[GGA-PBEsol] GaAl₂As₃ (Imm2), neutral vacancy on the As sublattice (VAs) (next to 2 Al and 2 Ga), 30-atom supercell: average outward displacement of the defect's nearest neighbors = -0.269 Å, largest displacement magnitude among host-lattice atoms = 0.354 Å
[SCAN] bismuth phosphide (112̄0) surface (R3m), film 6.1 angstroms in thickness: E_vac − E_CBM = 4.37 eV
[GGA-PBEsol] rocksalt barium sulfide (110) surface, film 11.2 angstroms in thickness: theoretical bandgap = 1.58 eV [measured: bulk BaS (rock salt, Fm-3m): band gap 3.8 eV]
[r²SCAN] TiTa₃C₃ (R3m), Sc substituting for Ta (ScTa) (site 1 of 3), sublattice concentration 1/12: N(E) within ~0.4 eV of EF = 0.333 states/eV per atom